Relaxed structures from a DFT study of As on O's site at the perfect basal screw dislocation in ZnO (P63mc)

They can include metastable forms and reference structures, such as a clean host or a free molecule. Learned potentials proposed many of the starting structures, and made any amorphous part.

The defect in the perfect supercell (AsO287Zn288, charge +2), relaxed in r2SCAN:
576
Lattice="16.8108 -15.6338 0 16.8108 15.6338 0 0 0 12.941" pbc="T T T"
O 13.107 -8.469 0.004
O 24.264 -8.437 0
Zn 9.407 -7.866 0.019
Zn 14.966 -7.817 0.001
O 9.397 -5.883 0.023
O 14.968 -5.844 0.005
O 26.135 -5.839 -0.001
Zn 13.102 -5.23 0.013
Zn 18.686 -5.181 0.003
Zn 24.273 -5.191 -0.001
O 13.084 -3.252 0.015
O 18.681 -3.207 0.006
O 24.274 -3.216 -0.001
Zn 14.952 -2.609 0.011
Zn 20.546 -2.575 0
O 9.405 -0.681 0.043
O 14.943 -0.632 0.01
O 20.546 -0.597 0.001
Zn 13.078 -0.019 0.013
Zn 18.679 0.023 0.007
O 13.049 1.957 0.011
O 18.679 2.008 0.008
Zn 9.342 2.613 0.017
Zn 14.918 2.586 0.01
Zn 20.541 2.644 0.003
O 9.316 4.574 0.01
O 14.909 4.565 0.008
O 20.544 4.649 0.002
O 26.181 4.566 0.003
Zn 7.46 5.232 0.009
Zn 13.042 5.192 0.007
Zn 18.652 5.207 0.01
Zn 24.319 5.168 0.015
O 13.041 7.169 0.002
O 18.655 7.222 0.009
O 24.331 7.162 0.023
Zn 9.322 7.822 0.002
Zn 14.903 7.789 0.005
O 14.924 9.772 -0.001
O 20.539 9.967 0.041
Zn 18.508 10.284 0.002
Zn 7.544 -5.305 0.07
O 7.517 -3.314 0.077
Zn 9.41 -2.656 0.053
Zn 20.507 7.757 0.075
Zn 20.519 12.157 0.123
Zn 7.631 0.034 0.18
O 4.687 1.867 1.542
O 15.917 -13.698 1.589
Zn 17.755 -13.006 1.61
O 12.178 -11.079 1.613
O 17.769 -11.056 1.594
Zn 15.893 -10.422 1.606
Zn 21.487 -10.382 1.608
O 10.316 -8.48 1.639
O 15.9 -8.454 1.614
O 21.477 -8.425 1.608
Zn 12.184 -7.848 1.627
Zn 17.758 -7.799 1.615
Zn 23.345 -7.79 1.618
O 12.184 -5.87 1.633
O 17.761 -5.829 1.619
O 23.342 -5.822 1.616
Zn 15.894 -5.207 1.624
Zn 21.48 -5.18 1.614
Zn 27.065 -5.217 1.617
O 15.884 -3.231 1.627
O 21.476 -3.206 1.617
O 27.074 -3.239 1.612
Zn 12.179 -2.633 1.646
Zn 17.748 -2.587 1.621
Zn 23.343 -2.583 1.615
Zn 28.94 -2.629 1.611
O 0.95 -0.678 1.566
O 12.174 -0.658 1.644
O 17.745 -0.609 1.621
O 23.343 -0.603 1.612
O 28.957 -0.65 1.601
Zn 15.873 -0.004 1.63
Zn 21.477 0.026 1.617
Zn 27.088 -0.016 1.611
Zn 32.647 -0.034 1.622
O 10.251 1.949 1.63
O 15.861 1.976 1.628
O 21.477 2.012 1.616
O 27.108 1.963 1.614
Zn 6.553 2.608 1.639
Zn 12.129 2.587 1.633
Zn 17.727 2.602 1.625
Zn 23.353 2.604 1.623
Zn 28.976 2.579 1.606
O 6.525 4.564 1.619
O 12.113 4.561 1.626
O 17.724 4.59 1.621
O 23.355 4.595 1.629
Zn 10.255 5.208 1.627
Zn 15.84 5.179 1.627
Zn 21.488 5.198 1.641
Zn 27.122 5.174 1.626
O 10.246 7.179 1.619
O 15.835 7.161 1.623
O 21.49 7.213 1.645
Zn 12.113 7.8 1.622
O 12.12 9.777 1.615
Zn 15.822 10.388 1.633
O 15.868 12.37 1.607
Zn 17.726 12.968 1.62
O 6.611 -5.927 1.667
Zn 10.325 -5.258 1.653
O 4.756 -3.385 1.71
O 10.309 -3.278 1.664
Zn 6.599 -2.662 1.696
Zn 4.881 -0.071 1.74
Zn 10.33 -0.023 1.677
Zn 23.403 7.721 1.656
Zn 17.691 7.757 1.659
O 17.701 9.746 1.658
O 6.723 -0.686 1.761
Zn 21.581 10.237 1.792
O 18.707 -13.694 3.188
Zn 14.963 -13.053 3.212
O 14.978 -11.081 3.218
O 20.56 -11.085 3.201
Zn 13.108 -10.449 3.232
Zn 18.697 -10.417 3.218
O 13.111 -8.474 3.243
O 18.692 -8.45 3.225
O 24.263 -8.451 3.231
Zn 14.971 -7.826 3.235
Zn 20.548 -7.786 3.224
O 14.973 -5.852 3.241
O 20.551 -5.818 3.23
O 26.133 -5.845 3.232
Zn 18.686 -5.187 3.234
Zn 24.273 -5.196 3.233
O 29.873 -3.261 3.228
O 18.68 -3.214 3.238
O 24.271 -3.221 3.231
Zn 14.96 -2.612 3.249
Zn 20.545 -2.58 3.233
Zn 26.14 -2.609 3.229
O 3.762 -0.699 3.162
O 31.746 -0.671 3.214
O 20.544 -0.601 3.234
O 26.145 -0.631 3.223
Zn 1.893 -0.028 3.189
Zn 18.674 0.011 3.242
Zn 24.281 0.002 3.231
Zn 29.874 -0.027 3.225
O 29.914 1.949 3.222
O 18.668 1.994 3.243
O 24.292 1.983 3.234
Zn 3.756 2.587 3.174
Zn 14.923 2.586 3.249
Zn 20.539 2.602 3.243
Zn 26.169 2.58 3.231
O 9.323 4.568 3.243
O 14.914 4.564 3.246
O 20.541 4.591 3.245
O 26.18 4.559 3.24
Zn 7.464 5.214 3.238
Zn 13.046 5.188 3.246
O 13.04 7.165 3.239
Zn 9.32 7.815 3.237
Zn 14.903 7.783 3.247
O 14.911 9.763 3.244
Zn 13.041 10.395 3.239
O 18.694 12.355 3.212
Zn 14.923 12.984 3.233
Zn 9.383 -7.866 3.256
O 9.387 -5.885 3.265
Zn 7.535 -5.269 3.297
Zn 13.108 -5.235 3.254
O 7.521 -3.293 3.296
O 13.096 -3.258 3.263
Zn 3.747 -2.683 3.266
Zn 9.388 -2.644 3.281
O 9.418 -0.669 3.298
O 14.952 -0.636 3.251
Zn 13.089 -0.019 3.27
O 7.474 1.961 3.25
O 13.053 1.957 3.252
Zn 9.352 2.601 3.259
Zn 18.658 5.169 3.253
Zn 24.313 5.163 3.259
O 24.321 7.146 3.273
O 18.659 7.155 3.252
Zn 20.523 7.737 3.296
O 20.519 9.724 3.307
Zn 18.658 10.371 3.26
Zn 7.593 0 3.382
O 15.902 -13.691 4.827
Zn 17.759 -13.047 4.81
O 12.174 -11.078 4.847
O 17.771 -11.077 4.828
Zn 15.901 -10.436 4.836
Zn 21.481 -10.409 4.815
O 15.903 -8.464 4.849
O 21.474 -8.443 4.835
Zn 17.76 -7.806 4.839
Zn 23.34 -7.802 4.848
O 17.763 -5.835 4.85
O 23.342 -5.83 4.849
Zn 21.482 -5.18 4.845
O 27.067 -3.244 4.847
Zn 23.344 -2.59 4.849
Zn 28.932 -2.631 4.843
O 0.935 -0.672 4.768
O 28.933 -0.654 4.826
O 23.347 -0.612 4.85
Zn 4.697 -0.028 4.788
Zn 27.071 -0.015 4.843
Zn 32.685 -0.033 4.821
O 4.681 1.941 4.788
Zn 28.969 2.581 4.837
O 15.878 12.362 4.839
Zn 17.737 12.984 4.835
O 10.312 -8.477 4.872
Zn 12.178 -7.847 4.859
O 6.546 -5.881 4.881
O 12.175 -5.869 4.87
Zn 10.315 -5.251 4.885
Zn 15.896 -5.211 4.859
Zn 27.061 -5.221 4.851
O 4.693 -3.283 4.875
O 10.302 -3.273 4.899
O 15.888 -3.236 4.867
O 21.476 -3.207 4.851
Zn 6.561 -2.65 4.884
Zn 12.169 -2.632 4.879
Zn 17.75 -2.592 4.857
O 6.55 -0.668 4.909
O 12.165 -0.655 4.891
O 17.744 -0.615 4.861
Zn 10.315 -0.021 4.929
Zn 15.873 -0.007 4.874
Zn 21.478 0.006 4.855
O 10.258 1.951 4.88
O 15.856 1.971 4.869
O 21.48 1.988 4.858
O 27.102 1.962 4.85
Zn 6.545 2.607 4.868
Zn 12.131 2.587 4.874
Zn 17.725 2.588 4.866
Zn 23.355 2.584 4.859
O 6.529 4.572 4.854
O 12.114 4.561 4.863
O 17.721 4.57 4.867
O 23.358 4.565 4.867
Zn 10.253 5.2 4.865
Zn 15.848 5.181 4.864
Zn 21.49 5.169 4.873
Zn 27.117 5.178 4.859
O 10.243 7.173 4.855
O 15.85 7.162 4.858
O 21.499 7.154 4.883
Zn 12.11 7.794 4.857
Zn 17.713 7.775 4.87
Zn 23.369 7.768 4.875
O 12.113 9.771 4.852
O 17.721 9.757 4.863
Zn 15.849 10.381 4.857
Zn 21.494 10.369 4.903
O 3.71 -0.678 6.34
O 18.691 -13.69 6.434
Zn 14.951 -13.046 6.436
O 20.551 -11.049 6.436
Zn 18.682 -10.407 6.444
Zn 20.543 -7.776 6.441
O 31.71 -0.671 6.399
Zn 1.847 -0.034 6.389
Zn 29.849 -0.022 6.44
Zn 3.73 2.622 6.373
Zn 14.918 12.985 6.446
O 14.972 -11.075 6.452
Zn 13.102 -10.446 6.464
O 13.11 -8.471 6.475
O 18.687 -8.441 6.46
O 24.264 -8.444 6.466
Zn 9.372 -7.853 6.48
Zn 14.97 -7.827 6.463
O 9.355 -5.87 6.494
O 14.97 -5.852 6.475
O 20.55 -5.809 6.461
O 26.131 -5.844 6.469
Zn 7.495 -5.254 6.489
Zn 13.106 -5.232 6.484
Zn 18.685 -5.181 6.464
Zn 24.272 -5.192 6.464
O 7.481 -3.27 6.508
O 13.093 -3.255 6.498
O 29.866 -3.263 6.459
O 18.681 -3.208 6.476
O 24.27 -3.218 6.468
Zn 3.73 -2.65 6.467
Zn 9.357 -2.642 6.495
Zn 14.957 -2.611 6.483
Zn 20.549 -2.585 6.473
Zn 26.14 -2.61 6.465
O 9.331 -0.662 6.523
O 14.941 -0.635 6.493
O 20.55 -0.606 6.478
O 26.146 -0.632 6.464
Zn 7.483 -0.02 6.523
Zn 13.077 -0.018 6.516
Zn 18.678 0 6.481
Zn 24.28 -0.005 6.472
O 7.455 1.949 6.49
O 13.05 1.958 6.497
O 18.669 1.979 6.481
O 24.294 1.976 6.477
O 29.903 1.953 6.458
Zn 9.331 2.591 6.493
Zn 14.92 2.587 6.487
Zn 20.538 2.589 6.478
Zn 26.166 2.584 6.468
O 9.317 4.561 6.48
O 14.912 4.565 6.481
O 20.535 4.573 6.484
O 26.174 4.564 6.474
Zn 7.465 5.221 6.467
Zn 13.043 5.186 6.484
Zn 18.664 5.184 6.479
Zn 24.309 5.18 6.477
O 13.04 7.163 6.474
O 18.672 7.169 6.48
O 24.312 7.163 6.487
Zn 9.322 7.817 6.471
Zn 14.904 7.78 6.471
Zn 20.538 7.778 6.478
O 14.912 9.759 6.465
O 20.535 9.763 6.503
Zn 13.043 10.393 6.467
Zn 18.662 10.375 6.469
O 18.682 12.359 6.453
O 0.813 -0.691 7.933
Zn 4.668 0.041 7.872
Zn 17.732 -13.024 8.021
Zn 21.502 -10.334 8.009
Zn 32.584 -0.018 8.01
O 4.66 2.003 8.018
Zn 17.702 12.967 8.043
O 15.887 -13.682 8.067
O 12.173 -11.074 8.084
O 17.76 -11.062 8.066
Zn 15.884 -10.425 8.069
O 10.311 -8.472 8.092
O 15.899 -8.455 8.084
O 21.482 -8.383 8.061
Zn 12.179 -7.843 8.088
Zn 17.749 -7.779 8.062
Zn 23.355 -7.775 8.081
O 6.531 -5.87 8.105
O 12.169 -5.864 8.099
O 17.759 -5.812 8.082
O 23.347 -5.809 8.086
Zn 10.311 -5.246 8.098
Zn 15.89 -5.202 8.092
Zn 21.478 -5.185 8.084
Zn 27.06 -5.215 8.085
O 4.663 -3.255 8.126
O 10.286 -3.264 8.114
O 15.885 -3.228 8.103
O 21.477 -3.208 8.091
O 27.068 -3.239 8.085
Zn 6.53 -2.631 8.086
Zn 12.16 -2.628 8.105
Zn 17.751 -2.592 8.097
Zn 23.344 -2.589 8.089
Zn 28.934 -2.628 8.075
O 6.489 -0.65 8.143
O 12.113 -0.649 8.124
O 17.747 -0.613 8.103
O 23.348 -0.609 8.094
O 28.941 -0.649 8.067
Zn 10.252 -0.029 8.147
Zn 15.878 -0.006 8.106
Zn 21.48 0.016 8.097
Zn 27.074 -0.012 8.081
O 10.236 1.943 8.121
O 15.86 1.972 8.103
O 21.48 2.001 8.104
O 27.101 1.967 8.087
Zn 6.539 2.627 8.092
Zn 12.111 2.583 8.109
Zn 17.727 2.591 8.095
Zn 23.357 2.593 8.091
Zn 28.969 2.584 8.076
O 6.526 4.588 8.09
O 12.105 4.558 8.099
O 17.721 4.573 8.094
O 23.36 4.577 8.095
Zn 10.245 5.2 8.1
Zn 15.848 5.184 8.095
Zn 21.491 5.174 8.086
Zn 27.116 5.182 8.087
O 10.24 7.172 8.091
O 15.847 7.166 8.091
O 21.496 7.164 8.09
Zn 12.108 7.796 8.089
Zn 17.704 7.784 8.078
Zn 23.365 7.776 8.086
O 12.112 9.772 8.083
O 17.72 9.769 8.085
Zn 15.838 10.374 8.078
Zn 21.485 10.394 8.093
O 15.85 12.354 8.07
O 3.503 -0.601 9.315
Zn 1.616 0.007 9.517
Zn 3.67 2.859 9.472
O 20.526 -10.879 9.642
Zn 3.657 -2.528 9.614
Zn 20.496 7.733 9.648
O 18.707 -13.668 9.673
Zn 14.952 -13.038 9.684
O 14.974 -11.069 9.695
Zn 13.101 -10.441 9.7
Zn 18.633 -10.329 9.672
O 13.107 -8.466 9.708
O 18.67 -8.38 9.695
O 24.263 -8.429 9.702
Zn 9.393 -7.857 9.707
Zn 14.969 -7.818 9.699
Zn 20.551 -7.785 9.694
O 9.373 -5.872 9.722
O 14.966 -5.844 9.709
O 20.552 -5.812 9.703
O 26.135 -5.837 9.707
Zn 7.521 -5.287 9.68
Zn 13.101 -5.229 9.714
Zn 18.687 -5.187 9.705
Zn 24.274 -5.188 9.708
O 7.479 -3.285 9.693
O 13.082 -3.251 9.724
O 29.864 -3.258 9.696
O 18.683 -3.211 9.713
O 24.274 -3.214 9.708
Zn 9.379 -2.64 9.718
Zn 14.95 -2.608 9.717
Zn 20.548 -2.579 9.709
Zn 26.142 -2.603 9.703
O 31.727 -0.665 9.657
O 14.937 -0.631 9.72
O 20.548 -0.599 9.715
O 26.149 -0.624 9.703
Zn 7.428 -0.006 9.726
Zn 13.075 -0.015 9.726
Zn 18.682 0.02 9.716
Zn 24.283 0.011 9.711
Zn 29.851 -0.02 9.684
O 7.421 1.937 9.733
O 13.049 1.96 9.723
O 18.678 2.005 9.718
O 24.291 1.996 9.718
O 29.908 1.954 9.696
Zn 9.311 2.593 9.729
Zn 14.919 2.589 9.716
Zn 20.545 2.63 9.718
Zn 26.168 2.589 9.705
O 9.304 4.56 9.716
O 14.911 4.567 9.712
O 20.549 4.63 9.732
O 26.175 4.571 9.709
Zn 7.456 5.241 9.706
Zn 13.041 5.187 9.714
Zn 18.652 5.173 9.708
Zn 24.312 5.183 9.7
O 13.037 7.164 9.708
O 18.647 7.164 9.702
O 24.317 7.177 9.703
Zn 9.323 7.825 9.707
Zn 14.9 7.782 9.704
O 14.906 9.763 9.695
O 20.519 9.766 9.703
Zn 13.036 10.397 9.698
Zn 18.643 10.393 9.689
O 18.673 12.377 9.691
Zn 14.912 12.986 9.68
O 9.26 -0.663 9.772
Zn 3.963 0.557 10.732
O 0.909 -0.665 11.234
O 4.59 2.263 11.178
O 15.915 -13.687 11.3
Zn 17.746 -12.973 11.26
O 12.176 -11.074 11.319
O 17.766 -11.029 11.299
Zn 15.881 -10.41 11.314
Zn 21.475 -10.387 11.307
O 10.31 -8.472 11.329
O 15.895 -8.444 11.322
O 21.474 -8.419 11.316
Zn 12.182 -7.842 11.327
Zn 17.748 -7.774 11.324
Zn 23.341 -7.79 11.323
O 12.173 -5.863 11.334
O 17.756 -5.808 11.326
O 23.343 -5.819 11.323
Zn 10.315 -5.25 11.339
Zn 15.888 -5.198 11.328
Zn 21.48 -5.18 11.32
Zn 27.065 -5.212 11.324
O 10.274 -3.267 11.345
O 15.883 -3.224 11.334
O 21.478 -3.206 11.326
O 27.072 -3.235 11.322
Zn 12.158 -2.632 11.341
Zn 17.749 -2.586 11.329
Zn 23.343 -2.581 11.325
Zn 28.938 -2.626 11.316
O 12.135 -0.655 11.338
O 17.746 -0.606 11.332
O 23.345 -0.602 11.326
O 28.956 -0.647 11.314
Zn 10.287 -0.018 11.345
Zn 15.876 -0.002 11.335
Zn 21.481 0.032 11.33
Zn 27.085 -0.012 11.32
Zn 32.597 -0.021 11.264
O 10.241 1.95 11.339
O 15.862 1.978 11.334
O 21.482 2.018 11.335
O 27.107 1.967 11.321
Zn 6.534 2.646 11.333
Zn 12.119 2.589 11.338
Zn 17.727 2.605 11.334
Zn 23.35 2.63 11.326
Zn 28.973 2.584 11.316
O 6.528 4.605 11.329
O 12.106 4.563 11.332
O 17.722 4.594 11.338
O 23.343 4.63 11.329
Zn 10.246 5.206 11.327
Zn 15.837 5.181 11.331
Zn 27.12 5.181 11.325
Zn 21.486 5.263 11.334
O 10.243 7.177 11.324
O 15.836 7.164 11.327
Zn 23.451 7.737 11.339
Zn 12.11 7.8 11.325
Zn 17.691 7.761 11.306
O 12.119 9.777 11.323
O 17.699 9.751 11.286
Zn 21.508 9.84 11.314
Zn 15.816 10.389 11.306
O 15.861 12.373 11.305
Zn 17.715 12.974 11.298
O 6.592 -5.843 11.352
Zn 6.747 -2.814 11.358
O 21.486 7.341 11.351
O 4.632 -2.619 11.494
O 6.511 -0.744 11.573
As 4.82 -0.939 12.267
O 18.703 -13.667 12.89
Zn 14.964 -13.045 12.921
O 14.977 -11.076 12.929
O 20.548 -11.025 12.937
Zn 13.105 -10.445 12.938
Zn 18.683 -10.381 12.924
O 18.685 -8.422 12.932
Zn 20.55 -7.78 12.932
O 20.551 -5.812 12.939
O 29.877 -3.255 12.933
Zn 26.141 -2.603 12.938
O 31.771 -0.657 12.917
O 26.147 -0.623 12.936
Zn 24.283 0.017 12.94
Zn 29.882 -0.025 12.93
Zn 1.462 0.117 12.873
O 7.449 1.96 12.937
O 24.29 2.003 12.939
O 29.919 1.951 12.929
Zn 26.171 2.584 12.939
Zn 3.75 2.663 12.937
Zn 13.046 10.399 12.939
O 18.631 12.316 12.919
Zn 14.924 12.991 12.931
